Simulation summary

Zn2GaSi (Fm-3m), at 4 GPa; DFT (PBEsol) (remark: doubtful: the k-mesh, or the interpolation on it, may be too coarse); density of states within about 0.2 eV of the Fermi level: 0.412 states/eV per atom; mean Fermi velocity: 11.14 10⁵ m/s
ordered Ge₀.₇₅Sn₀.₂₅ (P3m1, No. 156); r²SCAN+SOC; density of states within about 0.2 eV of the Fermi level: 0.048 states/eV per atom
Hf2 N5 Ta3 (R-3m, No. 166), cell parameters taken from Hf₂W₃N₅; RPBE; density of states within about 0.2 eV of the Fermi level: 0.355 states/eV per atom
Au1 Cu1 Sn2 (P-6m2, No. 187), -3% [1-100] uniaxial strain, lateral dimensions fixed; DFT (PBE); density of states within about 0.2 eV of the Fermi level: 0.335 states/eV per atom
B2 MgTl (Pm-3m, No. 221); DFT (PBEsol); density of states within about 0.2 eV of the Fermi level: 0.378 states/eV per atom; mean Fermi velocity: 13.16 10⁵ m/s
C1 N1 Nb1 W1 (Pmm2, No. 25), -4.5% equibiaxial strain in (010); WC; density of states within about 0.2 eV of the Fermi level: 0.134 states/eV per atom
Ir1 Re3 (I4/mmm, No. 139), +1% equibiaxial strain in (001); DFT (PBEsol); density of states within about 0.2 eV of the Fermi level: 0.765 states/eV per atom; mean Fermi velocity: 5.602 10⁵ m/s; energy relative to the unstrained cell: 6.102 meV/atom; mean in-plane stress, positive in tension: 6.521 GPa
Pb1 Pt6 Sb1 (P4/mmm, No. 123), uniaxial strain ε = -1.5% along [110]; DFT (PBE) (remark: doubtful); density of states within about 0.2 eV of the Fermi level: 0.527 states/eV per atom
Ni4SiGe3 (Pm), +1.2% shear strain between [001] and [010]; AM05+SOC; density of states within about 0.2 eV of the Fermi level: 0.285 states/eV per atom
Mo6 Ti1 (Fmmm, No. 69), -2.4% equibiaxial strain in (010); DFT-LDA; density of states within about 0.2 eV of the Fermi level: 0.677 states/eV per atom
Cd1 Cu1 Te3 Zn1 (Imm2, No. 44), +1% [010] uniaxial strain, lateral dimensions fixed; DFT (PBEsol); density of states within about 0.2 eV of the Fermi level: 0.444 states/eV per atom; energy relative to the unstrained cell: 0.616 meV/atom; uniaxial stress, positive in tension: 0.718 GPa
SrBaRu2O6 (Fm-3m); PBEsol+U; density of states within about 0.2 eV of the Fermi level: 0.548 states/eV per atom; spin polarisation near the Fermi level: 10.03 %; largest spin moment on one atom: 1.180 μB
Mn6Co2CN (P4/mmm); TPSS; density of states within about 0.2 eV of the Fermi level: 0.700 states/eV per atom; spin polarisation near the Fermi level: -34.80 %; largest spin moment on one atom: 2.633 μB
A15 Ta3Si (Pm-3n); DFT (PBEsol); density of states within about 0.2 eV of the Fermi level: 1.045 states/eV per atom; elastic constant C44: 66.73 GPa
Mo1 N2 Ti2 V1 (Imm2, No. 44), uniaxial strain ε = +1% along [010]; r2SCAN meta-GGA; density of states within about 0.2 eV of the Fermi level: 0.637 states/eV per atom; energy relative to the unstrained cell: 1.234 meV/atom; uniaxial stress, positive in tension: 3.484 GPa
As1 B2 Ga1 Sb2 (P3m1, No. 156); MS2; density of states within about 0.2 eV of the Fermi level: 0.159 states/eV per atom
NbS2, sheet, +3% biaxial strain in its plane; DFT (PBEsol); density of states within about 0.2 eV of the Fermi level: 0.658 states/eV per atom; energy relative to the unstrained cell: 18.99 meV/atom; mean in-plane stress, positive in tension: 3.147 N/m
Bi (Pm-3m, No. 221), at 10 gigapascals; WC+SOC (remark: doubtful); density of states within about 0.2 eV of the Fermi level: 0.517 states/eV per atom
NiAs-type CrTe, uniaxial strain ε = -1% along [11-20]; optB88-vdW; density of states within about 0.2 eV of the Fermi level: 0.519 states/eV per atom; mean Fermi velocity: 3.674 10⁵ m/s; spin polarisation near the Fermi level: 50.10 %; largest spin moment on one atom: 3.664 μB [expt.: unstrained CrTe (NiAs type, P63/mmc): ordered moment = 2.45 μB (for Cr)]
Nb1 P1 (P-6m2, No. 187); WC; density of states within about 0.2 eV of the Fermi level: 0.255 states/eV per atom; mean Fermi velocity: 3.189 10⁵ m/s
Pt2 Si4 Ti1 Zr1 (Pm, No. 6), -1.5% equibiaxial strain in (010); MS2; density of states within about 0.2 eV of the Fermi level: 0.352 states/eV per atom
beta′-AgZn (Pm-3m, No. 221); rVV10; density of states within about 0.2 eV of the Fermi level: 0.258 states/eV per atom; mean Fermi velocity: 13.85 10⁵ m/s
In2 P3 (C2/m, No. 12); DFT (PBEsol); density of states within about 0.2 eV of the Fermi level: 0.228 states/eV per atom
Mn (Im-3m); r2SCAN meta-GGA (remark: not the ground state); density of states within about 0.2 eV of the Fermi level: 1.900 states/eV per atom; mean Fermi velocity: 2.425 10⁵ m/s; spin polarisation near the Fermi level: 76.53 %; elastic constant C11: 102.0 GPa; elastic constant C12: 357.5 GPa; elastic constant C44: 141.8 GPa
Co1 Cu1 (Pm-3m, No. 221); DFT (PBE); density of states within about 0.2 eV of the Fermi level: 0.939 states/eV per atom; mean Fermi velocity: 3.017 10⁵ m/s; spin polarisation near the Fermi level: -67.85 %; largest spin moment on one atom: 1.501 μB; energy relative to the P-6m2 structure: 124.7 meV/atom
ordered W₀.₃₇₅Mo₀.₆₂₅ (P2/m, No. 10); PW91 (remark: doubtful); density of states within about 0.2 eV of the Fermi level: 0.532 states/eV per atom
Hf3 N4 Ta1 (R-3m, No. 166); DFT-LDA; density of states within about 0.2 eV of the Fermi level: 0.351 states/eV per atom
ordered W₀.₄Mo₀.₆ (Fmmm, No. 69); r2SCAN meta-GGA; density of states within about 0.2 eV of the Fermi level: 0.488 states/eV per atom
Co1 Nb1 Se4, nanosheet; DFT (PBEsol); density of states within about 0.2 eV of the Fermi level: 0.555 states/eV per atom; spin polarisation near the Fermi level: 14.58 %; largest spin moment on one atom: 0.323 μB
Mo5 Ta1 (P2/m, No. 10), uniaxial strain ε = +1.5% along [010]; DFT (PBE); density of states within about 0.2 eV of the Fermi level: 0.499 states/eV per atom
SiC (P63/mmc); optB86b-vdW; density of states within about 0.2 eV of the Fermi level: 0.124 states/eV per atom; energy relative to the Cm structure: 506.7 meV/atom
C5 Si3 Ti2 (R3m, No. 160); DFT-LDA; density of states within about 0.2 eV of the Fermi level: 0.345 states/eV per atom